compound	symmetry	method	result
SrCaCrNbO6	Pc, #7	r²SCAN+U	hole effective mass mh* at 13° from [100] 11 m_e; b-axis hole effective mass 12 m_e; hole effective mass at 13° from the normal to the ab plane 15 m_e
CsTlCuCl6	C2	r²SCAN+rVV10	b-axis hole effective mass 2.1 m_e; hole effective mass at 7° from [101] 9.0 m_e; effective mass of holes in the [10−1] direction 36 m_e
NaPb2InCl6	R3	r²SCAN+rVV10	hole effective mass in the ab plane 4.6 m_e; m*h,∥c 2.0 m_e
BaAu2GeSe2S2	C2, #5	r²SCAN+rVV10	b-axis hole effective mass 0.30 m_e; hole effective mass at 14 degrees from the direction perpendicular to the bc plane 0.47 m_e; hole effective mass at 14° from the c axis 1.7 m_e
Sc2BrCl2	C2/m, #12	r²SCAN+rVV10	hole effective mass at 21° from [101] 2.4 m_e; b-axis hole effective mass 4.7 m_e; hole effective mass at 9° from [10−1] 28 m_e
CaBi2PdO6	R3, #146	r2SCAN	hole effective mass in the ab plane 2.8 m_e; m*h,∥c 1.6 m_e
K4(O2)F6	P-1, #2	r2SCAN	hole effective mass mh* at 2° from [100] 6.8 m_e
CsRb2K2ReO6	C2/m, #12	r2SCAN	effective mass of holes in the [101] direction 2.4 m_e; effective mass of holes in the [10−1] direction 22 m_e; b-axis hole effective mass 36 m_e
Sr6N2Te3	R-3c, #167	r²SCAN+rVV10	hole effective mass in the ab plane 1.7 m_e; m*h,∥c 0.41 m_e
K2UNp2Se6	C2/m, #12	r²SCAN+rVV10	hole effective mass along a 3.0 m_e; b-axis hole effective mass 6.3 m_e
Th2O(AsO3)(AsO4)	Cm, #8	r2SCAN	hole effective mass at 8 degrees from the direction perpendicular to the bc plane 1.5 m_e; hole effective mass at 8° from the c axis 9.7 m_e; b-axis hole effective mass 20 m_e
GeSb	C2/m	r²SCAN+rVV10	b-axis hole effective mass 0.14 m_e; hole effective mass along a* 0.26 m_e; m*h,∥c 0.52 m_e
Na2VAs2	Ibam, #72	r2SCAN	m*h,∥c 0.14 m_e
Fr2GaAlSe4	C2, #5	r²SCAN+rVV10	hole effective mass at 10° from the c axis 1.2 m_e; hole effective mass at 10 degrees from the direction perpendicular to the bc plane 1.5 m_e; b-axis hole effective mass 48 m_e
Na2PbNpF8	Pmmm, #47	r2SCAN	hole effective mass along a 10 m_e
zinc metasilicate	Ibam, #72	r2SCAN	hole effective mass along a 8.2 m_e; m*h,∥c 8.2 m_e; b-axis hole effective mass 16 m_e